formula	space group	system	functional	remark	computed smallest valence-to-conduction band gap at the same k-point [eV]	observed
monoclinic In$_{7}$GaTe$_{4}$Se$_{4}$	Pm, No. 6	-	PBE0@PBE	doubtful: a single step from semilocal orbitals may not be sound here	1.257	-
trigonal HfTiS$_{4}$	P$\bar{3}$m1, No. 164	-	PBE	doubtful: the gap is so narrow that the bands may be crossed or inverted	0.338	-
4H-silicon carbide	-	relaxed from P63mc	PBEsol	-	3.234	SiC (cubic, F-43m): smallest direct gap 6.0 eV (300 K)
monoclinic InGa$_{4}$AlN$_{6}$	Cm, No. 8	-	mBJ	-	2.538	-